DFT results

1. Ga2AlB2N5 (Cm): HSE06 hybrid DFT calculated smallest direct gap 3.808 eV
2. Mn2CoAl (F-43m), +3% biaxial strain in the (110) plane: r2SCAN+rVV10 elastic strain energy 20.44 meV per atom, mean in-plane stress σ_∥ (positive = tensile) 8.028 GPa
3. Ir4Cd4AlB (C2/m, #12): DFT (PBEsol) bulk modulus B_0 161 GPa
4. SiP (P-3m1, #164), -1% biaxial strain in the (0001) plane: optB88-vdW elastic strain energy 2.489 meV per atom, mean in-plane stress σ_∥ (positive = tensile) -1.892 GPa
5. Tl4GeSb2Te (I-42m, #121): PET-MAD-S 1.6 (machine-learned potential) bulk modulus B_0 39 GPa
6. TiAgGa2 (P4/mmm, #123), on the lattice of ZrAgGa2: optB86b-vdW DOS near E_F (about ±0.2 eV) 0.508 states/eV per atom, mean Fermi velocity ⟨v_F⟩ 4.473 10⁵ m/s
7. Ag2Al2SSe3 (C2, #5): DFT (PBEsol) min. optical phonon freq. at Γ (imag. as negative) 23.45 cm^-1
8. Ti2WMoS2Se6 (Pmm2, #25), -1% biaxial strain in the (010) plane: r2SCAN+D3(BJ) calculated band gap 0.00 eV
9. TiNbVW (F-43m, #216), +1.5% biaxial strain in the (001) plane: r2SCAN meta-GGA mass per unit volume 9.682 g/cm³, mean nearest-neighbour (NN) spacing 2.756 Å, shortest center-to-vertex distance in the V coordination polyhedron 2.756 Å, maximum first-shell V–neighbour separation r_max 2.756 Å, strain component in the direction normal to (001) -1.636 %
10. Mg5ZnSe6 (Cm): DFT (PBEsol) hole effective mass (harmonic mean over directions) 0.469 m_0, Hill-averaged shear modulus G_H 15.97 GPa, E_VRH 43.27 GPa, max. Γ phonon freq. (computed cell) 316.7 cm^-1, mixing enthalpy with respect to R3m MgSe and R3m ZnSe 8.743 meV per atom, Hill-averaged Poisson ratio 0.355
11. RuAlCl6 (R-3m, #166), +2% uniaxial strain along [0001], other dimensions held: r2SCAN meta-GGA (remark: not the ground state) maximum spin magnetic moment on a single atom 0.765 μB
12. Y2SeH4 (R-3m, #166): DFT (PBEsol) (remark: doubtful) direction-averaged optical dielectric constant 8.969, static refractive index n(0) averaged over directions 2.995
13. LaFe2C2 (I4/mmm, #139), +3% biaxial strain in the (001) plane: r2SCAN meta-GGA min. optical phonon freq. at Γ (imag. as negative) 93.79 cm^-1
14. Ti2AlN (P63/mmc), +1% biaxial strain in the (0001) plane, other dimensions held: optB86b-vdW DOS near E_F (about ±0.2 eV) 0.483 states/eV per atom, elastic strain energy 2.908 meV per atom, mean in-plane stress σ_∥ (positive = tensile) 3.722 GPa
15. KTlBa2Br6 (R3, #146): r2SCAN+rVV10 effective mass of electrons 1.39 m_0
16. MnCr2S4 (P-1): PBEsol+DMFT highest long-lived on-site d-electron moment in the paramagnetic (PM) phase 4.475 μB, largest instantaneous d-shell magnetic moment 4.538 μB
17. Ag3SnF7 (Cm, #8): r2SCAN meta-GGA (remark: doubtful) hole effective mass (harmonic mean over directions) 6.171 m_0
18. CaCdSe2 (P4/mmm, #123): r2SCAN meta-GGA formation energy from the elements -1.45 eV/atom
19. BaCaLi2P2 (P-3m1, #164): DFT-LDA calculated smallest direct gap 0.873 eV
20. TiV2MoO6 (R3, #146), +1.2% biaxial strain in the (11-20) plane: PET-OMat-S (machine-learned potential) (remark: without LO-TO splitting) ω_max(Γ) 622 cm^-1
21. AgYTe2 (R3m, #160): vdW-DF-cx min. optical phonon freq. at Γ (imag. as negative) 41.54 cm^-1
22. Zr2RuZn (P4/mmm, #123): vdW-DF3-opt1 DOS near E_F (about ±0.2 eV) 0.505 states/eV per atom
23. NiSn2 (Fm-3m, #225): DFT (PBEsol) volume 19.8 Å3/atom
24. Ag2TlBiCl6 (R3, #146), +2% biaxial strain in the (0001) plane: r2SCAN+SOC calculated smallest direct gap 2.074 eV